DFT results

| formula | case | method | remark | energy of the Be–vacancy pair on the Rh lattice sites above the Be ground-state configuration there [eV] |
|---|---|---|---|---|
| Be migration along the Ti-terminated Rh(111)/TiN(111) coincidence interface | lattices matched 16:13 by surface cells, in-plane rotation 13.9°, TiN lattice strained to fit by -0.4% and -0.4% | DFT-r2SCAN | this method missed its lab check; an idealized interface; metastable, as the host can rebuild around the defect | 1.42 |